DFT results

Formula  Space group  System  Method  Remark  Result
Bi<sub>2</sub>Sr<sub>3</sub>O  Pbam  -  r²SCAN  -  net magnetization 0.00 μB per atom
Cu<sub>9</sub>Ni<sub>2</sub>La<sub>3</sub>(123) slab  Immm  nonmagnetic calculation  r²SCAN  -  WF 3.33 eV
MoAl<sub>6</sub>InAg<sub>8</sub>F<sub>32</sub>  P-1  -  r²SCAN  the magnetic order is undecided  maximum local magnetic moment 1.67 Bohr magnetons; magnetisation μ<sub>0M</sub> 0.06 T; energy gain of the FM state over the most stable alternative spin configuration 0.0 meV per magnetic atom
In<sub>3</sub>P<sub>2</sub>O<sub>8</sub>(100) slab  I-43d  -  r²SCAN  -  WF 5.62 eV
SnCeRbSe<sub>4</sub>(112) slab  P4/nbm  -  r²SCAN  -  surface energy γ 0.30 J m⁻²
Sr12Ge3SiO8  P42/nmc  -  r²SCAN  -  mass per unit volume 4.55 g cm⁻³; energy relative to competing phases 33 meV per atom; cohesive energy per atom 4.70 eV/atom
SnRbCl<sub>3</sub>  Pnma  -  GGA-PBEsol  -  mass per unit volume 3.27 g cm⁻³; energy relative to competing phases 4 meV per atom
Mo5InB5  Cmmm  (010) surface  the study of adsorption in HSE06+D4 (starting from r2SCAN's structures)  -  energy of adsorption of oxygen from D4-corrected HSE06 1.07 eV
Mo<sub>3</sub>NaTe<sub>3</sub>  P6<sub>3</sub>/m  -  r2SCAN+rVV10  -  net magnetization 0.00 μB per atom
Fe<sub>5</sub>MnSi<sub>4</sub>  C2/m  neutral Fe vacancy  r²SCAN  -  ΔM<sub>tot</sub> per vacancy 0.49 Bohr magnetons
trirutile-type NiSb<sub>2</sub>O<sub>6</sub>  -  ion: Cu, by: interstitial, directions: 1  HSE06 (on a learned potential's structures, which DFT didn't relax again where its forces were small, with any size correction from that potential's own relaxations, and in HSE06's lattice)  -  E<sub>m</sub> (Cu_i, lowest-barrier path, HSE06) 1.25 eV
AcTaO4  I41/a  -  HSE06  -  theoretical smallest direct band-gap energy E<sub>g</sub>,dir 6.57 eV
BaMg2Al2N4  P4/m  (130) surface  r²SCAN  -  surface energy γ 1.30 J m⁻²
Tm5In3  P63/mcm  -  r²SCAN  -  average volume per atom 27.6 Å3/atom
NiV2O6  C2/m  -  r2SCAN+U  the magnetic order is undecided  maximum local magnetic moment 1.69 Bohr magnetons; magnetisation μ<sub>0M</sub> 0.21 T; energy gain of the FM state over the most stable alternative spin configuration 0.0 meV per magnetic atom
InCuBaS<sub>3</sub>  Cm  -  HSE06  -  theoretical energy gap 1.91 eV
IrKO<sub>2</sub>  R-3m  -  r²SCAN  -  theoretical energy gap 2.12 eV
GaCuGeS<sub>4</sub>  I-4  -  HSE06  -  net magnetization 0.00 μB per atom
Y11Al23Ge2N36  P1  -  the Bethe-Salpeter equation (on r2SCAN's bands)  -  BSE-calculated electron–hole binding energy of the lowest-lying spin-singlet exciton 0.300 eV; energy of the lowest singlet exciton relative to the lowest triplet 22.0 meV
Sn<sub>4</sub>Cu<sub>4</sub>La<sub>3</sub>  Immm  -  r²SCAN  -  mass per unit volume 7.55 g cm⁻³; energy relative to competing phases 6 meV per atom; cohesive energy per atom 4.24 eV/atom; electronic density of states at the Fermi level N(E<sub>F</sub>) 0.25 per eV per atom
Cu3POSe3  Cm  -  r²SCAN  -  net magnetization 0.00 μB per atom
ZrMo3O8  P3m1  -  r²SCAN  -  G-modulus 107 GPa; Young's modulus 272 GPa
Al<sub>9</sub>Lu<sub>2</sub>Gd<sub>4</sub>SiO<sub>23</sub>N  C2  -  an estimate of Ce³⁺'s light (r2SCAN+U ΔSCF and a learned potential's force constants, scaled to measurement)  -  est. Ce(III) 5d-to-4f transition energy in emission 1.73 eV
MoZnTeO<sub>6</sub>(001) slab  P2<sub>1</sub>2<sub>1</sub>2  -  r2SCAN+rVV10  -  surface energy γ 0.27 J m⁻²